{"compound": "third intermediate of the aqueous H₃PO₄ etch of Si₃N₄ in which water cleaves the Si-N bond of the cluster SiF₃-NHSi(OH)₃", "system": "3 further explicit waters, etchant at 1 mol/L, associative path; at this point: adduct", "method": "B3LYP-D4/C-PCM", "Si-N bond distance (bond to the leaving group) [angstrom]": 1.939}
{"compound": "freestanding HfO₂ membrane with (210) faces and 8 cation layers, derived from the antipolar orthorhombic Pbca polymorph", "system": "indexed with a = 10.0 Å, b = 5.2 Å, c = 5.0 Å, coverage of 6 H₂O per 73 Å² on each surface", "method": "one-shot HSE06 on r²SCAN+rVV10 orbitals and geometries", "remark": "this method missed its lab check; sensitive to the arrangement of H; the k-mesh can miss a band edge", "bulk-referenced ionization potential (average of the two surfaces) [eV]": 7.14}
{"compound": "a-In–Ga–Zn–O with cation ratio In:Ga:Zn = 5:1:6", "system": "O atom (bonded to 3 In and 1 Ga; 2.99 Å from the defect) at interstitial H (charge -1; as a hydroxyl; nearest metals Zn at 2.6 Å, In at 2.7 Å, Ga at 2.8 Å, In at 2.9 Å and In at 2.9 Å)", "method": "LAK on r²SCAN geometries", "remark": "such values missed their lab check; a learned potential made the glass; it may ionize in a larger cell; metals trap two of the electrons, and in HSE06 such forms are almost never as stable as charge +1", "¹⁷O NMR quadrupolar coupling parameter C_Q [MHz]": -1.64}
{"compound": "wurtzite AlN", "space_group": "P63mc", "system": "Hg on Al's site, charge +1, spin 1, about Cs symmetry, nucleus: Al with 4 N at 1.87 to 1.92 Å, 1.92 Å from the atom with the most spin", "method": "PBEsol on HSE06 geometries", "aluminum-27 nuclear quadrupole coupling eQV_zz/h [MHz]": 5.61, "net spin within the atom's Voronoi cell [electrons]": 0.003}
{"compound": "diamond (C)", "system": "Ba substitutional, zero net charge", "method": "PBEsol (partly with r²SCAN force constants) + T-matrix", "remark": "not checked against measurements; from a small supercell, whose images affect the defect strongly", "lowest resonant phonon-scattering frequency, sharp or broad, from the scattering phase shifts [THz]": 5.2}
{"compound": "aqueous HF + HCl etch step that breaks the Si-N bond of the SiCN model cluster Si(CH₃)(NH₂)₂-NHSiH₃", "system": "3 more waters included explicitly, 1 mol dm⁻³ etchant with its components already associated, proceeds associatively", "method": "PBE0-D3(BJ)/SMD//B3LYP-D4", "remark": "this method missed its lab check", "ΔG of the reactant complex vs. separated reactants (25 °C) [kJ mol⁻¹]": -43.9, "ΔG of TS1 for Si-F bond formation at 25 °C with respect to the separate reactants [kJ mol⁻¹]": -21.7, "relative Gibbs energy of intermediate 1 (adduct, 25 °C, separated reactants = 0) [kJ mol⁻¹]": -99.3, "ΔG(separated reactants → adduct Int2) at 25 °C [kJ mol⁻¹]": -51.0, "ΔG(INT3, adduct) vs. separated reactants at 25 °C [kJ mol⁻¹]": -79.6, "ΔG(separated reactants → product complex) at 25 °C [kJ mol⁻¹]": -132.1}
{"compound": "HfZrO₄", "space_group": "Pc", "system": "C replacing O paired with H at an interstitial site, 1Hf+2Zr-coordinated O site (mean 2.11 Å), net spin polarization 0 μB in the +1 charge state and 1 μB in the 0 charge state", "method": "DD-r²SCAN", "remark": "a lower electronic state was found; one charge is never the lowest (negative U); the host also self-traps holes; such values missed their lab check", "vertical PL energy, valence band hole captured by the defect at q = 0 [eV]": 0.91}
{"compound": "BN", "space_group": "F-43m", "system": "O on N's site next to a vacancy of B, charge +1, spin 3/2, about C3v symmetry, nucleus: N with 4 B at 1.56 to 1.57 Å, 2.41 Å from the atom with the most spin, mean of 6 alike", "method": "DFT-HSE06", "remark": "a state with opposed spins is lower; not HSE06's ground state", "smallest-magnitude principal value of the ¹⁴N hyperfine tensor [MHz]": 1.51, "¹⁴N A-tensor eigenvalue of intermediate magnitude [MHz]": 1.54, "largest-magnitude principal value of the ¹⁴N hyperfine tensor [MHz]": 4.90, "part of the ¹⁴N hyperfine constant a_iso due to core-electron spin polarization [MHz]": -1.02}
{"compound": "rearranged form of amorphous SiO2 with OH, then modified (added HF: 0.7 per nm²)", "system": "recoil ejection of SiF(OH) from the surface, kick along the outward normal to the group SiF(OH) as a whole, which has 2 Si-O bonds to the surface and whose Si lies 2.58 Å below the highest atom, 1.45 nm² cell at 0 K", "method": "PBEsol on r²SCAN geometries", "remark": "not checked against measurements; a learned potential made the glass", "frozen-geometry removal energy E_rem of neutral SiF(OH) [eV]": 10.84}
{"compound": "otherwise clean GaN(10-10)", "system": "reaction SiH3* → SiH2* + H* (decomposition of an adsorbed fragment; the group's H moves to a surface Ga atom that is three or more bonds from its site, and its Si atom bonds to a surface N atom that is two bonds from its site) at two bonded surface atoms (Ga-H and N-SiH3), 1.32 nm² cell", "method": "transition-state theory on HSE06-D3(BJ)//r²SCAN+rVV10", "remark": "r2SCAN+rVV10 missed its lab check on barriers", "common logarithm of the reaction rate constant over the barrier (s⁻¹) at T = 700 °C": 5.6, "common logarithm of the reaction rate constant over the barrier (s⁻¹) at T = 900 °C": 6.8, "common logarithm of the reaction rate constant over the barrier (s⁻¹) at T = 1100 °C": 7.6}
{"compound": "reaction ScCp3* → Sc(cyclo[CCHCHCHCH])Cp2* + H* on Al/Sc-terminated Al3Sc(111) precovered with 2.5 (Cp) per nm²", "system": "in-plane cell area 2.03 nm²", "method": "optB88-vdW//rev-vdW-DF2", "remark": "the same calculation in rev-vdW-DF2 missed its lab check on clean surfaces' barriers; the surface itself rearranges; only an estimate, as no saddle converged", "transition-state energy relative to that on the clean surface, both referenced to the gas phase [eV]": 0.17}
{"compound": "ZrC", "space_group": "Fm3̄m", "system": "Bi impurity, chemical potentials bounded by the elemental phases or spontaneous vacancy formation, competing compounds not considered", "method": "optB86b-vdW on r²SCAN geometries", "remark": "the same calculation in r2SCAN missed its lab check", "equilibrium activation energy for diffusion by the C vacancy mechanism, relative to its most stable site (Zr-rich limit) [eV]": 3.40, "activation energy for C-vacancy-mediated diffusion at equilibrium under C-rich conditions, referenced to the most stable site [eV]": 5.54}